First-principles data

In experiments on SiO2 (amorphous), the electron mass is 0.5 m_e (film, tunnelling effective mass, thermally grown thin oxide, Fowler-Nordheim tunnelling). According to optB86b-vdW, monoclinic SiO$_{2}$ (space group P2$_{1}$/c) has a mean electron mass of 0.58 electron masses.
At the MACE-MPA-0 (machine-learned potential) level, orthorhombic Ga$_{2}$ZnIr$_{2}$Co$_{2}$Fe (space group Fmm2) shows a shear modulus (Hill average) of 77.04 GPa, a Young's modulus (Hill average) of 204.0 GPa, a highest zone-centre vibration of the computed cell of 232.0 cm⁻¹, an energy relative to the P4mm order of -1.971 meV/atom, a Poisson's ratio (Hill average) of 0.324 and a longitudinal speed of sound in a polycrystal of 4.942 km/s.
At the PBEsol+DMFT level, Pt5NiSb (space group P4/mmm) shows a largest lasting moment of a d shell in the paramagnet of 0.514 μB, a largest instantaneous moment of a d shell of 1.059 μB and a mass enhancement of the quasiparticles of 1.440.
At the PET-MAD-S 1.6 (machine-learned potential) level, rhombohedral GaIn$_{7}$P$_{5}$Sb$_{3}$ (space group R3m) shows a lowest optical phonon at the zone centre (negative if imaginary) of 22.72 cm⁻¹.
According to HSE06@PBE, orthorhombic GaInSSe (space group Pmn2$_{1}$) (-2% biaxial strain in the (001) plane) has a calculated band gap of 1.99 eV.
According to MACE-MPA-0 (machine-learned potential), orthorhombic LiPdSr$_{2}$As$_{2}$ (space group Pmmn) has a transverse speed of sound in a polycrystal of 2.294 km/s and an elastic Debye temperature of 264.0 K.
At the rev-vdW-DF2 level, ZrHfCd2N4 (space group P2/m) shows a calculated smallest direct gap of 2.130 eV.
According to rev-vdW-DF2, orthorhombic ReVMo$_{2}$Te$_{8}$ (space group Imm2) (-2% biaxial strain in the (010) plane) has a volume of 24.4 Å³ per atom.